Computed values

clean NiAl(110) surface, surface Al atom (bonded to 6 Ni and 4 Al, and to F of the adsorbate; 0.1 Å above the adsorbate-free surface's top heavy atom) beside intact adsorbed SiMe3F, coverage 1.08 per nm² | r2SCAN+rVV10 | minimum Al–Ni bond length: 2.50 Å | largest bond length d(Al–Ni): 2.65 Å | shortest Al–Al bond: 2.87 Å | longest Al–Al bond: 3.01 Å | surface–adsorbate Al–F bond length: 2.07 Å